Calculated properties

CrFe3Co4 (Fmm2, no. 42) | PBEsol | average distance from Fe to its 12 nearest neighbors: 2.428 Å